With r²SCAN, we obtain for Ga2Mo3 (space group #127) a reflectance at 589 nm of 46.24 %, a refractive index at 589 nm of 3.502 and a refractive index at 193 nm of 1.417.
Calculations on RuKS3 (space group #166) with r²SCAN (remark: doubtful: the cells may differ in a second way, such as a distortion that only some of them made, so their differences needn't come from the stated change) yield a reflectance at 589 nm of 33.47 %, an extinction coefficient at 589 nm of 1.698, a refractive index at 193 nm of 2.006 and an extinction coefficient at 193 nm of 1.429.
With GAM, we obtain for Al6N2P3As (space group P3m1) (at 8 GPa) a reflectance at 589 nm of 24.69 %, a refractive index at 589 nm of 2.971, an extinction coefficient at 589 nm of 0.111, a refractive index at 193 nm of 1.974 and an extinction coefficient at 193 nm of 2.563.
With rev-vdW-DF2, we obtain for Hg4Se3S (space group Cm) (remark: doubtful: the cells may differ in a second way, such as a distortion that only some of them made, so their differences needn't come from the stated change) a reflectance at 589 nm of 40.01 %.
With MVS, we obtain for Ti4N5 (space group #87) a reflectance at 589 nm of 38.60 %, a refractive index at 589 nm of 3.635, an extinction coefficient at 589 nm of 1.482, a refractive index at 193 nm of 2.167 and an extinction coefficient at 193 nm of 1.921.
Calculations on PtVS3Se (space group #6) with rev-vdW-DF2 (remark: doubtful: the cells may differ in a second way, such as a distortion that only some of them made, so their differences needn't come from the stated change) yield a reflectance at 589 nm of 45.41 %, a refractive index at 589 nm of 3.822 and an extinction coefficient at 589 nm of 2.180.
Calculations on AlLiNb4C2 (space group #187) with r²SCAN yield a reflectance at 589 nm of 43.04 %, a refractive index at 589 nm of 2.791, an extinction coefficient at 589 nm of 2.286, a refractive index at 193 nm of 1.767 and an extinction coefficient at 193 nm of 1.980.